First-principles data

formula; symmetry; case; method; WF [eV]
WFe2Al(110) surface; P4/mmm; film thickness 4.0 Å; PBEsol; 4.84